Computed values

Calculations on CoWTeO6 (space group P21212) with r2SCAN+U+rVV10 yield an electron mass (along a) of 0.82 m_e and an electron mass (along b) of 1.4 m_e.
Calculations on NiTiWO6 (nickel titanium tungsten oxide) (space group P-31c) with r2SCAN+U yield an electron mass (in the ab plane) of 3.7 m_e and an electron mass (along c) of 3.0 m_e.